Task: estimate the LDA on r²SCAN+rVV10 geometries result for a slab model of the monoclinic HfO2 (-111) surface (P21/c, free-standing, 6 cation layers) (bare slab, 2 Lu_Hf + 1 V_O per 44 Å² cell, Lu in the middle layers) (remark: not checked against measurements).
Answer: solution energy (taking up bixbyite Lu2O3 and giving off monoclinic HfO2) 0.748 eV per Lu and absolute change in vacuum-level offset upon doping 0.09 eV